Simulation summary

NiSi (space group Pnma, No. 62), anti-site disordering, S_LRO = 0.50, versus 1 for the ordered crystal and 0 for random site occupancy, static ions, orientational average | r²SCAN + Kubo-Greenwood on PBEsol geometries (remark: not checked against measurements; the lattice partly rebuilt itself on relaxing; a cell changed shape, which a film might not allow) | residual electrical resistivity: 163 μΩ·cm
Rh35Si65 (amorphous), quenched from the melt, no thermal motion | PBEsol + Kubo-Greenwood (remark: the same calculation in r2SCAN missed its lab check on glasses; such Si-rich glasses come out far too low; a learned potential made the glass) | ρ_0: 270 μΩ·cm
Al3Lu (space group Pm-3m, No. 221), randomly located lutetium vacancy defects (V_Lu), 5.8 defects per 100 lattice sites, i.e. 23% of the Lu sublattice, static lattice, directionally averaged | PBEsol + Kubo-Greenwood (remark: not checked against measurements) | residual electrical resistivity: 53.8 μΩ·cm | ratio of residual resistivity ρ_0 to defect content: 9.3 μΩ cm per % of sites
Al3Nb (space group I4/mmm, No. 139), O atoms dispersed at random in the lattice interstices, tetragonal D022, 6.2 defects for every 100 host lattice sites, static atoms, orientationally averaged | LDA + Kubo-Greenwood on PBEsol geometries (remark: not checked against measurements; over 15% unsure, as the sampled cells differ; the extrapolation to zero broadening is over 20% unsure; the cells have too few levels near the Fermi level for a sure extrapolation; the true value may be far higher, owing to localization; the host has few or slow carriers, so it may be off severalfold) | residual electrical resistivity: 427 μΩ·cm | ratio of residual resistivity ρ_0 to defect content: 68 μΩ cm per % of sites
Ru2Si (space group Pnma, No. 62), ruthenium atoms randomly occupying silicon lattice sites, 6.2 defects per 100 lattice sites, i.e. 19% of the Si sublattice, static lattice, directionally averaged | r²SCAN + Kubo-Greenwood on PBEsol geometries (remark: not checked against measurements) | residual electrical resistivity: 143 μΩ·cm | ratio of residual resistivity ρ_0 to defect content: 23 μΩ cm per % of sites
AlRu (space group Pm-3m, No. 221), chlorine atoms randomly occupying ruthenium lattice sites, 2.8 defects per 100 lattice sites, i.e. 6% of the Ru sublattice, static lattice, directionally averaged | PBEsol + Kubo-Greenwood (remark: not checked against measurements) | residual electrical resistivity: 43.4 μΩ·cm | ratio of residual resistivity ρ_0 to defect content: 15 μΩ cm per % of sites
AlRh (space group Pm-3m, No. 221), aluminum atoms randomly occupying rhodium lattice sites, 2.8 defects per 100 lattice sites, i.e. 6% of the Rh sublattice, static lattice, directionally averaged | LDA + Kubo-Greenwood on PBEsol geometries (remark: not checked against measurements) | residual electrical resistivity: 49.2 μΩ·cm | ratio of residual resistivity ρ_0 to defect content: 17 μΩ cm per % of sites
Mo3Al (space group Pm-3n), randomly placed Al atoms on Mo sites, 3.1 per 100 lattice sites, or 4% of the Mo sites, atoms at rest, averaged over directions | r²SCAN + Kubo-Greenwood on PBEsol geometries (remark: not checked against measurements) | residual electrical resistivity: 104 μΩ·cm | ratio of residual resistivity ρ_0 to defect content: 33 μΩ cm per % of sites
Al6Re (space group Cmcm, No. 63), randomly located aluminum vacancy defects (V_Al), 6.1 defects per 100 lattice sites, i.e. 7% of the Al sublattice, static lattice, directionally averaged | LDA + Kubo-Greenwood on PBEsol geometries (remark: not checked against measurements; the perfect host distorts too; many defects may have changed form on relaxing; not fully relaxed) | residual electrical resistivity: 137 μΩ·cm | ratio of residual resistivity ρ_0 to defect content: 22 μΩ cm per % of sites
Ta2N (space group P-3m1), randomly placed C atoms on N sites, 6.1 per 100 lattice sites, or 18% of the N sites, atoms at rest, averaged over directions | r²SCAN + Kubo-Greenwood on PBEsol geometries (remark: not checked against measurements; the extrapolation to zero broadening is over 20% unsure; may be somewhat high, as the method gives the perfect crystal a resistivity too) | residual electrical resistivity: 3.8 μΩ·cm | ratio of residual resistivity ρ_0 to defect content: 0.63 μΩ cm per % of sites
Si2Zr (space group Cmcm, No. 63), O atoms dispersed at random in the lattice interstices, c = 2.9/100 per lattice site, no phonons, direction-averaged | r²SCAN + Kubo-Greenwood on PBEsol geometries (remark: not checked against measurements; over 15% unsure, as the sampled cells differ; the extrapolation to zero broadening is over 20% unsure) | residual electrical resistivity: 68.3 μΩ·cm | ratio of residual resistivity ρ_0 to defect content: 23 μΩ cm per % of sites
RuSi (space group Pm-3m, No. 221), ruthenium atoms randomly occupying silicon lattice sites, 6.1 defects per 100 lattice sites, i.e. 12% of the Si sublattice, static lattice, directionally averaged | PBEsol + Kubo-Greenwood (remark: not checked against measurements) | residual electrical resistivity: 159 μΩ·cm | ratio of residual resistivity ρ_0 to defect content: 26 μΩ cm per % of sites
Si2W (space group I4/mmm, No. 139), randomly located silicon vacancy defects (V_Si), 3.2 defects per 100 lattice sites, i.e. 5% of the Si sublattice, static lattice, directionally averaged | PBEsol + Kubo-Greenwood (remark: not checked against measurements; the host has few or slow carriers, so it may be off severalfold) | residual electrical resistivity: 99.0 μΩ·cm | ratio of residual resistivity ρ_0 to defect content: 31 μΩ cm per % of sites
amorphous Ir80N20, melt-quenched, atoms at rest | PBEsol + Kubo-Greenwood (remark: the same calculation in r2SCAN missed its lab check on glasses; some light atoms bonded to each other; a learned potential made the glass) | ρ_0: 117 μΩ·cm
Ta (space group Im-3m, No. 229), aluminum atoms randomly occupying tantalum lattice sites, c = 12.0/100 per lattice site, no phonons, direction-averaged | r²SCAN + Kubo-Greenwood on PBEsol geometries (remark: not checked against measurements) | residual electrical resistivity: 61.5 μΩ·cm | ratio of residual resistivity ρ_0 to defect content: 5.1 μΩ cm per % of sites
TiN (space group Fm-3m), randomly placed H atoms on N sites, 5.8 per 100 lattice sites, or 12% of the N sites, atoms at rest, averaged over directions | r²SCAN + Kubo-Greenwood on PBEsol geometries (remark: not checked against measurements) | residual electrical resistivity: 67.7 μΩ·cm | ratio of residual resistivity ρ_0 to defect content: 12 μΩ cm per % of sites
CW (space group P-6m2, No. 187), chlorine atoms randomly occupying carbon lattice sites, 2.9 defects per 100 lattice sites, i.e. 6% of the C sublattice, static lattice, directionally averaged | r²SCAN + Kubo-Greenwood on PBEsol geometries (remark: not checked against measurements; over 15% unsure, as the sampled cells differ; the cells have too few levels near the Fermi level for a sure extrapolation) | residual electrical resistivity: 64.6 μΩ·cm | ratio of residual resistivity ρ_0 to defect content: 22 μΩ cm per % of sites
ZrN (space group Fm-3m), randomly placed Zr vacancies, 12.0 per 100 lattice sites, or 24% of the Zr sites, atoms at rest, averaged over directions | LDA + Kubo-Greenwood on PBEsol geometries (remark: not checked against measurements; the cells have too few levels near the Fermi level for a sure extrapolation; the true value may be far higher, owing to localization; it may even be an insulator) | residual electrical resistivity: 1570 μΩ·cm | ratio of residual resistivity ρ_0 to defect content: 130 μΩ cm per % of sites
TaN (space group P-6m2), randomly placed Al atoms on Ta sites, 5.9 per 100 lattice sites, or 12% of the Ta sites, atoms at rest, averaged over directions | LDA + Kubo-Greenwood on PBEsol geometries (remark: not checked against measurements; unreliable and perhaps mostly an artifact, as the method gives even the perfect crystal a sizable resistivity; the host has few or slow carriers, so it may be off severalfold) | residual electrical resistivity: 407 μΩ·cm | ratio of residual resistivity ρ_0 to defect content: 69 μΩ cm per % of sites
CoSi2 (space group Fm-3m), randomly placed Si vacancies, 2.9 per 100 lattice sites, or 4% of the Si sites, atoms at rest, averaged over directions | r²SCAN + Kubo-Greenwood on PBEsol geometries (remark: not checked against measurements) | residual electrical resistivity: 57.1 μΩ·cm | ratio of residual resistivity ρ_0 to defect content: 20 μΩ cm per % of sites
Pd2Si (space group P-62m, No. 189), palladium atoms randomly occupying silicon lattice sites, 5.8 defects per 100 lattice sites, i.e. 17% of the Si sublattice, static lattice, directionally averaged | LDA + Kubo-Greenwood on PBEsol geometries (remark: not checked against measurements; part may come from the host's own distortion; many defects may have changed form on relaxing) | residual electrical resistivity: 81.3 μΩ·cm | ratio of residual resistivity ρ_0 to defect content: 14 μΩ cm per % of sites
Al3Pt2 (space group P-3m1, No. 164), aluminum atoms randomly occupying platinum lattice sites, 6.0 defects per 100 lattice sites, i.e. 15% of the Pt sublattice, static lattice, directionally averaged | PBEsol + Kubo-Greenwood (remark: not checked against measurements) | residual electrical resistivity: 74.5 μΩ·cm | ratio of residual resistivity ρ_0 to defect content: 12 μΩ cm per % of sites
MoSi2 (space group I4/mmm, No. 139), O atoms dispersed at random in the lattice interstices, c = 5.8/100 per lattice site, no phonons, direction-averaged | r²SCAN + Kubo-Greenwood on PBEsol geometries (remark: not checked against measurements; over 15% unsure, as the sampled cells differ; the extrapolation to zero broadening is over 20% unsure; the cells have too few levels near the Fermi level for a sure extrapolation; the true value may be far higher, owing to localization; the host has few or slow carriers, so it may be off severalfold) | residual electrical resistivity: 517 μΩ·cm | ratio of residual resistivity ρ_0 to defect content: 89 μΩ cm per % of sites
CuAl (space group C2/m), randomly placed Al vacancies, 3.0 per 100 lattice sites, or 6% of the Al sites, atoms at rest, averaged over directions | PBEsol + Kubo-Greenwood (remark: not checked against measurements) | residual electrical resistivity: 22.6 μΩ·cm | ratio of residual resistivity ρ_0 to defect content: 7.5 μΩ cm per % of sites